According to LDA, KRh2P2 [I4/mmm] has a net magnetic moment μ of 0.00 μB/atom.
According to r2SCAN, Ag2Se [Fd-3m] has a net magnetic moment μ of 0.00 μB/atom.